| Formula | Case | Theory | Remark | Result |
|---|---|---|---|---|
| α-cristobalite SiO2(101) with 4.9 single silanols per nm² | reaction O-Si(nPr)Cl2* + H2O → O-SiCl2(OH)* + C3H8 (co-reactant's ligand exchange; following O-H* + Si(nPr)Cl3 → O-Si(nPr)Cl2* + HCl; the grafted Si is bonded to one O of the surface), 1.63 nm² cell | transition-state theory on RPBE//r²SCAN+rVV10 | r2SCAN+rVV10 missed its lab check on barriers; a higher saddle may lie on the way | log10 of the rate coefficient in s⁻¹ for crossing the barrier out of the adsorbed state at 300 °C -9.6; log10 of the rate coefficient in s⁻¹ for crossing the barrier out of the adsorbed state at 400 °C -6.4 |
| Ge(110), with one H on each top Ge atom | etch step (*Ge)(*GeH)GeF2 + HF(g) + H2O(g) → (*Ge)GeF3 + *GeH2 + H2O(g) (HF breaking the Ge-Ge chain bond, with H2O as the proton's relay; once the site has reacted with 1 HF), 1.36 nm² cell | transition-state theory on rev-vdW-DF2//r²SCAN+rVV10 | r2SCAN+rVV10 missed its lab check on barriers | common logarithm of the rate coefficient in s⁻¹ for crossing the barrier from the adsorbed state at 25 °C -12.1; common logarithm of the rate coefficient in s⁻¹ for crossing the barrier from the adsorbed state at 250 °C -2.1; common logarithm of the rate coefficient in s⁻¹ for crossing the barrier from the adsorbed state at 600 °C 3.2 |
| otherwise H-saturated Si(001)(2×1) | reaction H2O(g) → OH* + H* (dissociative adsorption) at the two atoms of one dimer (bare Ge and bare Ge), lateral cell area of 2.36 nm² | transition-state theory on ωB97M-V//r²SCAN+rVV10 | r2SCAN+rVV10 missed its lab check on barriers | log10 of the rate coefficient in s⁻¹ for crossing the barrier out of the adsorbed state at 800 °C 8.5; log10 of the rate coefficient in s⁻¹ for crossing the barrier out of the adsorbed state at 1000 °C 9.0 |
| mono-H-terminated Si(100)-(2×1) (one H bonded to each dimer atom) | etch step (*Si)SiCl3 → *SiCl + SiCl2(g) (SiCl2 leaving; once the site has reacted with 2 HCl), A = 1.18 nm² per surface cell | transition-state theory on rev-vdW-DF2//r²SCAN+rVV10 | r2SCAN+rVV10 missed its lab check on barriers; the products lie above the transition state | log10 of the first-order rate constant k (s⁻¹) for crossing the barrier at 25 °C -10.4; log10 of the first-order rate constant k (s⁻¹) for crossing the barrier at 250 °C -0.1; log10 of the first-order rate constant k (s⁻¹) for crossing the barrier at 600 °C 5.4 |
| W(110) with a terrace F coverage of 3.5 nm⁻² | etch step *WOF2 + *F → WOF3(g) (the W is an adatom, and takes F from the terrace), A = 1.13 nm² per surface cell | transition-state theory on RPBE//r²SCAN+rVV10 | not checked against measurements; a higher saddle may lie on the way; the products lie above the transition state | log10 of the first-order rate constant k (s⁻¹) for crossing the barrier at 25 °C 2.2; log10 of the first-order rate constant k (s⁻¹) for crossing the barrier at 250 °C 6.8; log10 of the first-order rate constant k (s⁻¹) for crossing the barrier at 600 °C 9.3 |
| hydroxyl-covered α-Al2O3(0001) surface bearing 15.3 bridging OH groups nm⁻² | reaction O-H* + AlMe2(OiPr) → O-AlMe(OiPr)* + CH4 (first ligand exchange), lateral cell area of 1.37 nm² | transition-state theory on HSE06-D3(BJ)//r²SCAN+rVV10 | r2SCAN+rVV10 missed its lab check on barriers | log10 of the rate coefficient in s⁻¹ for crossing the barrier out of the adsorbed state at 100 °C 2.5; log10 of the rate coefficient in s⁻¹ for crossing the barrier out of the adsorbed state at 200 °C 4.6; log10 of the rate coefficient in s⁻¹ for crossing the barrier out of the adsorbed state at 300 °C 5.9; log10 of the rate coefficient in s⁻¹ for crossing the barrier out of the adsorbed state at 400 °C 6.9 |
| hydroxylated monoclinic ZrO2(-111), with 2.3 terminal OH, 2.3 bridging OH and 2.3 H2O per nm² | reaction O-H* + GaMe3 → O-GaMe2* + CH4 (first ligand exchange), 1.33 nm² cell | transition-state theory on HSE06-D3(BJ)//r²SCAN+rVV10 | r2SCAN+rVV10 missed its lab check on barriers; other bonds change too | log10 of the rate coefficient in s⁻¹ for crossing the barrier out of the adsorbed state at 100 °C 3.9; log10 of the rate coefficient in s⁻¹ for crossing the barrier out of the adsorbed state at 200 °C 5.8; log10 of the rate coefficient in s⁻¹ for crossing the barrier out of the adsorbed state at 300 °C 7.0; log10 of the rate coefficient in s⁻¹ for crossing the barrier out of the adsorbed state at 400 °C 7.9 |
| β-Si3N4(0001) with mixed NH2 (6.0 per nm²) and NH (6.0 per nm²) termination | reaction N-H* + ZrCp(NMe2)3 → N-Zr(C5H5)(NMe2)2* + HNMe2 (first ligand exchange), lateral cell area of 1.50 nm² | transition-state theory on HSE06-D3(BJ)//r²SCAN+rVV10 | r2SCAN+rVV10 missed its lab check on barriers | log10 of the rate coefficient in s⁻¹ for crossing the barrier out of the adsorbed state at 100 °C -1.1; log10 of the rate coefficient in s⁻¹ for crossing the barrier out of the adsorbed state at 200 °C 1.7; log10 of the rate coefficient in s⁻¹ for crossing the barrier out of the adsorbed state at 300 °C 3.6; log10 of the rate coefficient in s⁻¹ for crossing the barrier out of the adsorbed state at 400 °C 5.0 |
| hydroxylated monoclinic HfO2(001) with 7.6×10¹⁴ cm⁻² bridging OH groups | reaction O-H* + O-Hf(NEtMe)3* → (O)2Hf(NEtMe)2* + HNEtMe (later ligand exchange; following O-H* + Hf(NEtMe)4 → O-Hf(NEtMe)3* + HNEtMe; the grafted Hf is bonded to two O and one OH of the surface), lateral cell area of 1.06 nm² | transition-state theory on r²SCAN+rVV10 | this method missed its lab check on barriers | base-10 logarithm of the barrier-crossing rate constant in s⁻¹ at 100 °C 7.5; base-10 logarithm of the barrier-crossing rate constant in s⁻¹ at 200 °C 8.6; base-10 logarithm of the barrier-crossing rate constant in s⁻¹ at 300 °C 9.3; base-10 logarithm of the barrier-crossing rate constant in s⁻¹ at 400 °C 9.9 |
| otherwise H-covered 4H-SiC(000-1) with bilayer steps | reaction C3H8(g) → CH(CH3)2* + H* (dissociative adsorption; CH(CH3)2 goes to the Si atom and H to the C atom) at an atom of a step's edge and the lower terrace's nearest (bare Si and bare C), 2.62 nm² cell | transition-state theory on HSE06-D3(BJ)//r²SCAN+rVV10 | r2SCAN+rVV10 missed its lab check on barriers | log10 of the rate coefficient in s⁻¹ for crossing the barrier out of the adsorbed state at 1100 °C 11.5; log10 of the rate coefficient in s⁻¹ for crossing the barrier out of the adsorbed state at 1350 °C 11.8 |
| hydroxylated wurtzite ZnO(0001), with 5.6 bridging OH per nm² | reaction O-H* + Sn(OMe)4 → O-Sn(OMe)3* + MeOH (first ligand exchange), 1.08 nm² cell | transition-state theory on r²SCAN+rVV10 | this method missed its lab check on barriers; other bonds change too; the polar slab has an unscreened field; the products lie above the transition state | log10 of the rate coefficient in s⁻¹ for crossing the barrier out of the adsorbed state at 100 °C 5.5; log10 of the rate coefficient in s⁻¹ for crossing the barrier out of the adsorbed state at 200 °C 7.2; log10 of the rate coefficient in s⁻¹ for crossing the barrier out of the adsorbed state at 300 °C 8.4; log10 of the rate coefficient in s⁻¹ for crossing the barrier out of the adsorbed state at 400 °C 9.2 |
| bare germanium (001) wafer surface, 2×1 reconstructed | reaction Sn (second layer) + Ge (top layer) → Sn (top layer) + Ge (second layer) (direct exchange between the top two layers; the two bonded atoms swap places directly, with no adatom or vacancy to help), lateral cell area of 2.56 nm² | transition-state theory on rev-vdW-DF2//r²SCAN+rVV10 | not checked against measurements; a bare dimer is flat rather than buckled in some state; a structure isn't fully relaxed; its electronic state is in doubt | base-10 logarithm of the barrier-crossing rate constant in s⁻¹ at 300 °C 4.8; base-10 logarithm of the barrier-crossing rate constant in s⁻¹ at 400 °C 6.1; base-10 logarithm of the barrier-crossing rate constant in s⁻¹ at 500 °C 7.0 |